Calculated properties

r2SCAN+rVV10 with HSE06 band edges predicts that germanium on the antimony site in orthorhombic antimony selenide (at the 4c position, 6 × Se at ⟨d⟩ = 2.95 Å, under the growth limit most favourable to the dopant (Δμ_Ge = -0.07 eV, Δμ_Sb = -0.1 eV, zero = pure element)) (remark: not checked against measurements) has a charge-state +3 formation energy (EF at the VB maximum) of -0.68 eV, a charge-state +2 formation energy (EF at the VB maximum) of 0.30 eV, a charge-state +1 formation energy (EF at the VB maximum) of 0.27 eV, a charge-state -1 formation energy (EF at the VB maximum) of 1.02 eV and a defect formation energy at mid-gap of 0.31 eV.
ωB97M-V//r2SCAN+rVV10 predicts that the reaction N-[C3H7Cl2Si]* + Ru(EtCp)2 → N-Ru(EtCp)* + [C3H7Cl2Si]EtCp (Ru(EtCp)2 = bis(ethylcyclopentadienyl)ruthenium) at a full inhibitor layer of trichloro(propyl)silane (bound by Si(nPr)Cl3 + H* → SiC3H7Cl2* + HCl; 2.6 per nm²), less one molecule per cell, on amorphous Si3N4 with 4.3 NH2 and 4.3 NH per 100 Å² of surface (surface cell area 1.16 nm²) (remark: not checked against measurements; its edge-sharing tetrahedra may be unusually reactive; one patch of a glass that a learned potential made; the separated products may be too high; the slab has a lower form) has a ΔEr for non-interacting reactants going to non-interacting products of 3.38 eV.
RPBE-D3//r2SCAN+rVV10 gives H2S-adsorbed hydroxylated bixbyite In2O3 (111) surface, 3.4 bridging OH groups/nm² (undissociated, 0.56 molecules/nm²) (remark: not checked against measurements; at best metastable, as a reacted form is lower in r2SCAN+rVV10) an E_ads (negative for stable adsorption) of -0.57 eV.
r2SCAN+rVV10 predicts that the reaction Si-F + NH3 → Si-NH2 + HF of one molecule with one Si-F bond in fluorosilicate glass (SiOF) with 7% F (modelled as Si36F8O68) (at one 1.58 Å bond picked for a low product, with the attacked Si bonded to 1 F and 3 O, and the leaving F to 1 Si, in the product) (remark: the glass is a bond-switching model) has a Bader effective charge of the Si being attacked of 3.23 e and a q_Bader(N of the molecule) of -1.66 e.
DFT-PBEsol predicts that the Ru(10-10) surface vacancy (hcp phase) (in a larger cell of 165 sites, ideal cut, lowest-energy termination) (remark: not checked against measurements) has an E_f (relative to bulk) of 1.09 eV.
r2SCAN on HSE06 geometries predicts that interstitial Ge in zinc-blende SiGe (F-43m) (an ordered alloy, charge +1, spin 1/2, about Cs symmetry, nucleus: Si with 2 Si at 2.44 Å and 4 Ge at 2.47 to 2.62 Å, part of the defect and with the most spin) (remark: this charge is never the stable one; the isotropic part lacks core polarization) has an isotropic ²⁹Si hyperfine parameter A_iso of -124 MHz and an anisotropic part b of the silicon-29 hyperfine interaction (where A∥ = a + 2b) of -36.5 MHz.
DD-RSH-CAM predicts that iodine on the germanium site in ordered Ge0.25Si0.75 (P-4m2) (alloy with an ordered atomic arrangement) (remark: a charge may not be stable; this method missed its lab check) has a double donor level (+2/+1) above Ev of 0.21 eV and a double donor level (+2/+1) below Ec of 0.68 eV.
ωB97M-V/SMD//B3LYP-D4 predicts that the first intermediate in the aqueous cleavage of the Ge-Ge bond of Ge(GeH3)2(OH)-GeH3 (a cluster model of germanium) by OH⁻ (3 further explicit waters, etchant at 1 mol/L, associative path; at this point: adduct) has a WBI(Ge–Ge_leaving) of 0.95, a net atomic charge of the germanium centre from intrinsic atomic orbitals of 0.46 e and an IAO partial charge of the leaving germanium atom of 0.24 e.
ωB97M-V//ωB97X-D3(BJ) predicts that the gas-phase dissociation GeMeCl⁺ → GeMe⁺ + Cl (remark: not checked against measurements) has a D(0 K) of 2.29 eV.
DFT-PBEsol predicts that Ti migration by the interstitial mechanism in wurtzite GaN (P63mc) (path: the lowest for long-range travel within one plane, charge +2) (remark: a change of spin could lower the barrier; the supercell may bias an open shell's anisotropy; not checked against measurements) has a lowest principal value of the elastic dipole difference, saddle point minus orientation-averaged ground state (positive = expansive) of -1.1 eV, an intermediate principal value of the saddle-point elastic dipole tensor relative to the orientation-averaged ground state (positive = expansive) of 9.1 eV and a largest principal value of the saddle-point elastic dipole tensor relative to the orientationally averaged ground-state dipole tensor (positive for lattice expansion) of 16.4 eV.
ωB97M-V//r2SCAN+rVV10 gives the etch step *Hf + *OH + HCl(g) + H2O(g) → *Hf-Cl + H2O(g) + H2O(g) (HCl turning OH into H2O, with H2O as the proton's relay) on a-HfO2 with 6.7 OH/nm² (1.19 nm² supercell) (remark: not checked against measurements; one patch of a glass that a learned potential made) an E_ads of both molecules together before reaction (negative if bound) of -1.00 eV, an energy change of reaction, separated reactants to products after desorption of -0.59 eV, a most favorable ΔEr among the sites examined, with reactants and products both at infinite separation of -0.71 eV, a reaction energy from the separated reactants to the adsorbed products, before desorption of -1.78 eV and a total desorption energy of both gaseous products of 1.19 eV.
rev-vdW-DF2//r2SCAN+rVV10 gives MoCl5 adsorbed on a full inhibitor layer of iodoethane (bound by EtI → C2H4* + I* + ½ H2; 2.7 per nm²), less one molecule per cell, on bare tungsten(110) (surface cell area 1.48 nm²) (remark: not checked against measurements; the inhibitors move aside, over an unknown barrier; the reference layer relaxed to a lower form) an energy change on adsorption of the intact molecule (negative if bound) of -5.39 eV.
scalar-relativistic MP2 predicts that an isolated neutral K–Ba atom pair (lowest electronic state found, head-on collision, vs. center-of-mass energy) (remark: not checked against measurements) has a closest-approach distance at 1000 eV of 0.607 Å and a closest-approach distance at 3000 eV of 0.4161 Å.
PBEsol on rescaled r2SCAN geometries gives oxygen trapped by the cobalt vacancy in cobalt monosilicide (P213) (O adjacent to 2 Si and 1 Co) (remark: not checked against measurements) a ZPE-uncorrected E_bind(O_i–vacancy) with attraction taken as positive of 1.75 eV and an O–vacancy binding energy (relative to interstitial O, positive for attraction, with r2SCAN ZPE correction) of 1.77 eV.
r2SCAN on r2SCAN+rVV10 geometries gives a surface As atom (bonded to 3 Ga, and to Mo of the adsorbate; 0.3 Å below the adsorbate-free surface's top heavy atom) beside the adsorbed product of the step MoO2Cl2 → MoO2Cl* + Cl* on bare GaAs(110) (coverage 0.74 per nm²) (remark: the product may have lower forms) a ground-state QTAIM charge of As of -0.68 e and a final-state Bader charge of As, including the core-hole charge of -0.73 e.
rev-vdW-DF2 predicts that the reaction AlClI3* → AlClI2* + I* on Al/Ir-terminated IrAl(110) (remark: the saddle has no imaginary mode on a rigid slab; further bonds break past the saddle) has an aluminum-iodine distance in the activated complex (bond being broken) of 3.39 Å, a total net Bader charge of the adsorbed species in the TS geometry of 0.18 e and a ΔZPE‡ (forward) of 0.00 eV.
DFT (LDA) gives a (111) superlattice of rock-salt SrO and BaO (1 and 1 cation planes in turn, stress-free, space group R-3m, pseudocubic axes a ≤ b ≤ c) (remark: the same calculation in r2SCAN+rVV10 missed its lab check) a frequency of the a-polarised soft phonon of 79 cm-1, an ω_soft (E ∥ b) of 79 cm-1, an ω_soft (E ∥ c) of 79 cm-1, a soft-mode share of the a-axis lattice permittivity of 0.11, a soft-mode fraction of the ionic dielectric constant along b of 0.11 and a soft-mode share of the c-axis lattice permittivity of 0.11.
RPBE + dilute-defect thermodynamics gives yttrium monosilicide (Cmcm) (Y-rich by 0.2 at.%) (remark: the same calculation in r2SCAN missed its lab check on diffusion in compounds) a Q_eff for Y interstitial-mediated diffusion, ∥ b, 300 °C (E_f + Em) of 6.03 eV.
PBE0-D3(BJ)//ωB97X-D3(BJ) predicts that dissociative electron capture by gaseous GaH3(C2H4) to give GaH2(C2H4)⁻ and atomic hydrogen (remark: not checked against measurements) has a thermochemical threshold Eth(0 K) of 1.59 eV.
r2SCAN+rVV10 predicts that one Ni atom on free-standing monolayer InSe with one Se vacancy in the upper face (where it lands from below) (remark: this method missed its lab check) has a z coordinate relative to the sheet's mid-plane of -2.40 Å.
B2GP-PLYP-D3(BJ)//ωB97X-D3(BJ) predicts that ion-pair production in the gas phase (e + InHI → InH⁺ + I⁻ + e) (remark: not checked against measurements) has a thermochemical threshold Eth(0 K) of 6.69 eV.
r2SCAN+rVV10 gives the removal of one surface atom as AuBr(g) on gold (100) surface, bare before adsorption, with 17.8 × 10¹⁴ Br atoms/cm² adsorbed (1.34 nm² supercell) (remark: not checked against measurements; a rebuilt layer, which a real surface needn't reach; an upper bound) a ΔE_removal at the most favorable site found, with any ligands drawn from the surface of 2.07 eV.
B2GP-PLYP-D3(BJ)//ωB97X-D3(BJ) gives the gas-phase dissociative electron attachment e⁻ + GeH(OMe) → GeH + OCH3⁻ (remark: not checked against measurements) a thermochemical threshold Eth(0 K) of 2.33 eV.
RPBE//rev-vdW-DF2 predicts that an atomic O adlayer on N-terminated ε-TaN(10-11) (supercell area of 1.12 nm²) (remark: not checked against measurements; the surface itself rearranges; lies above a mixture of thinner and denser layers in rev-vdW-DF2) has an average formation energy per adsorbate with respect to O2 gas, 14.3 adsorbates/nm² of -2.59 eV.